Calculated properties

When the reaction GeH3SiH3(g) + H* → SiH3* + GeH4(g) (exchange with a surface group; the molecule's Si atom gives one of its own H atoms to the leaving group, and takes the surface's) at a surface Ge atom on H-covered Ge(001)-2×1 (2.56 nm² cell) is calculated with r²SCAN+rVV10 (remark: not checked against measurements), the adsorption energy before reaction (negative if bound) is -0.37 eV, the reaction energy (from the separated reactants to the separated products) is -0.28 eV, the reaction energy (from the separated reactants to the adsorbed products, before desorption) is -0.46 eV and the desorption energy of the gaseous product is 0.18 eV.
When the reaction SiH(NMe2)3 → SiH(NMe2)2* + NMe2* (dissociative adsorption) on bare, siloxane-bridged (0001) surface of α-quartz SiO<sub>2</sub> (1.44 nm² supercell) is calculated with rev-vdW-DF2//r²SCAN+rVV10 (remark: not checked against measurements), the adsorption energy before reaction (negative if bound) is -0.46 eV.